{"formula": "gaseous CFBr2", "case": "name: dibromofluoromethyl radical", "xc": "PBE0-D3(BJ)//ωB97X-D3(BJ)", "remark": "not checked against measurements", "vertical IP [eV]": 8.88, "vertical electron affinity [eV]": 0.81, "electron affinity (adiabatic) [eV]": 2.17, "anion VDE [eV]": 3.35}
{"formula": "Au3Zr", "sg": "Pmmn", "case": "cell chosen so that a < b", "xc": "r2SCAN + SOC", "remark": "not checked against measurements", "ρ₀λ product along a (constant mean free path approximation) [×10⁻¹⁶ Ω m²]": 19.0, "ρ₀λ product along b (constant mean free path approximation) [×10⁻¹⁶ Ω m²]": 10.4, "(ρ₀λ)_c, constant mean free path [×10⁻¹⁶ Ω m²]": 20.9, "directionally averaged resistivity–mean free path product, constant-λ approximation [×10⁻¹⁶ Ω m²]": 15.2}
{"formula": "InGaZnO4 quenched into the amorphous state at 270 K ps⁻¹", "case": "In atom (bonded to 4 O; 3.65 Å from the defect) at an O vacancy (charge 0; the missing O was bonded to 1 In, 2 Ga and 1 Zn; nearest metals In at 1.2 Å, Ga at 1.7 Å, Ga at 2.3 Å, Zn at 2.6 Å and In at 3.6 Å)", "xc": "r2SCAN meta-GGA", "remark": "such values missed their lab check, which had only other elements; a learned potential made the glass", "quadrupole coupling constant C_Q of ¹¹⁵In [MHz]": 194, "η (EFG)": 0.17}
{"formula": "Ge-doped tetragonal HfO2 (P42/nmc) with 18.8% of the cation sites substituted", "case": "relaxed lattice parameters and positions (zero stress), one Hf26Ge6O64 SQS, no configurational averaging", "xc": "HSE06 hybrid DFT", "remark": "not checked against measurements; the tetragonal cell is distorted, and is tetragonal only on average", "theoretical bandgap (counting any defect levels) [eV]": 5.7}